Calculated properties

## the reaction Ir(CH2CHCH2)3* → Ir(CH2CHCH2)2(CH2CHCH)* + H* on Ir(111) precovered with 3.1 CH2CHCH2 per nm², 1.61 nm² cell
harmonic transition-state theory on RPBE//rev-vdW-DF2 results
remark: the barrier may be far too high, as the path may not begin at the reactant's lowest pose; any barrier to entering the layer is left out; may be too fast, as any rise to the separated fragments isn't counted
common logarithm of the reaction probability per surface collision from the gas phase at 300 °C, layer blocking not included: -25.0

## reaction chd* → cyclo[CH2CHCHCHCHCH]* + H* on Ru(0001) precovered with 11.8 H per nm², 1.02 nm² cell, chd: 1,3-cyclohexadiene
harmonic transition-state theory on RPBE//rev-vdW-DF2 results
remark: any barrier to entering the layer is left out; may be too fast, as any rise to the separated fragments isn't counted
common logarithm of the reaction probability per surface collision from the gas phase at 300 °C, layer blocking not included: -8.8

## Mo(C6H6)(CO)3* → Mo(cyclo[CCHCHCHCHCH])(CO)3* + H* on CO-precovered Mo(110) (9.1 CO/nm²), 1.75 nm² cell
harmonic transition-state theory on r2SCAN+rVV10//rev-vdW-DF2 results
remark: the same calculation in rev-vdW-DF2 missed its lab check on clean surfaces' barriers; the barrier may be too high, as the path starts above the reactants' lowest state; any barrier to entering the layer is left out; may be too fast, as any rise to the separated fragments isn't counted
common logarithm of the reaction probability per surface collision from the gas phase at 300 °C, layer blocking not included: 0.0

## CH3CH2I* → CH2CH2I* + H* on Rh(111) precovered with 3.0 PF3/nm², 1.01 nm² cell
harmonic transition-state theory on rev-vdW-DF2 results
remark: this method missed its lab check on clean surfaces' barriers; any barrier to entering the layer is left out; further bonds break past the saddle
common logarithm of the reaction probability per surface collision from the gas phase at 300 °C, layer blocking not included: 0.0